{"formula": "rhombohedral Fe₆CN", "sg": "R3̄, no. 148", "xc": "r²SCAN", "imaginary part of the interband dielectric function at 3 eV": 16, "imaginary part of the interband dielectric function at 5 eV": 8.7}
{"formula": "MgCu2As2", "sg": "I4/mmm", "xc": "r²SCAN", "imaginary part of the interband dielectric function at 3 eV": 8.2, "imaginary part of the interband dielectric function at 5 eV": 7.6}
{"formula": "tetragonal YSc₂Ga₉", "sg": "P4/mmm, no. 123", "xc": "r²SCAN", "imaginary part of the interband dielectric function at 0.5 eV": 53, "imaginary part of the interband dielectric function at 0.75 eV": 20, "imaginary part of the interband dielectric function at 1 eV": 16, "imaginary part of the interband dielectric function at 1.25 eV": 33, "imaginary part of the interband dielectric function at 1.5 eV": 44, "imaginary part of the interband dielectric function at 2 eV": 36}
{"formula": "La6AuS5", "sg": "C2/m", "xc": "r2SCAN+rVV10", "imaginary part of the interband dielectric function at 0.5 eV": 51, "imaginary part of the interband dielectric function at 0.75 eV": 47, "imaginary part of the interband dielectric function at 1 eV": 39, "imaginary part of the interband dielectric function at 1.25 eV": 24, "imaginary part of the interband dielectric function at 1.5 eV": 10, "imaginary part of the interband dielectric function at 2 eV": 3.9}
{"formula": "monoclinic VTcSe₄", "sg": "Cm, no. 8", "xc": "r2SCAN+rVV10", "imaginary part of the interband dielectric function at 0.5 eV": 20, "imaginary part of the interband dielectric function at 0.75 eV": 21, "imaginary part of the interband dielectric function at 1 eV": 11, "imaginary part of the interband dielectric function at 1.25 eV": 11, "imaginary part of the interband dielectric function at 1.5 eV": 9.3, "imaginary part of the interband dielectric function at 2 eV": 8.2}
{"formula": "Nb14RhPd", "sg": "Cmmm", "xc": "r²SCAN", "imaginary part of the interband dielectric function at 0.5 eV": 151, "imaginary part of the interband dielectric function at 0.75 eV": 92, "imaginary part of the interband dielectric function at 1 eV": 60, "imaginary part of the interband dielectric function at 1.25 eV": 45, "imaginary part of the interband dielectric function at 1.5 eV": 34, "imaginary part of the interband dielectric function at 2 eV": 26}
{"formula": "tetragonal La₂YAg₅", "sg": "I4/mmm, no. 139", "xc": "r²SCAN", "imaginary part of the interband dielectric function at 0.5 eV": 63, "imaginary part of the interband dielectric function at 0.75 eV": 55, "imaginary part of the interband dielectric function at 1 eV": 32, "imaginary part of the interband dielectric function at 1.25 eV": 26, "imaginary part of the interband dielectric function at 1.5 eV": 20, "imaginary part of the interband dielectric function at 2 eV": 13}
{"formula": "La2Pd3PtGa4", "sg": "P-4m2", "xc": "r²SCAN", "imaginary part of the interband dielectric function at 0.5 eV": 98, "imaginary part of the interband dielectric function at 0.75 eV": 56, "imaginary part of the interband dielectric function at 1 eV": 35, "imaginary part of the interband dielectric function at 1.25 eV": 23, "imaginary part of the interband dielectric function at 1.5 eV": 17, "imaginary part of the interband dielectric function at 2 eV": 14}